First-principles data

trigonal SnFe8Nb3 (P3m1, no. 156) / r²SCAN / on-site magnetic moment m_Sn -0.03 Bohr magnetons
trigonal NpGaPbCl6 (P-31c, no. 163) / r2SCAN+U / electric field gradient V_zz at Cl -5.45 ×10²¹ V/m² / Cl quadrupolar asymmetry parameter η_Q 0.47 / magnitude of e²qQ/h at the Cl site 10.8 MHz / highest nuclear quadrupole resonance frequency of chlorine 5.58 MHz